Computed values

[PBEsol] monoclinic Co-Ni-Cu-Ag compound Co5Ni4Cu2Ag (Cm) (remark: doubtful: the cells may differ in a second way, such as a distortion that only some of them made, so their differences needn't come from the stated change): alloy formation enthalpy from the Cm parent compounds Co5Ni4Cu3 and Co5Ni4Ag3 = 23.51 meV atom⁻¹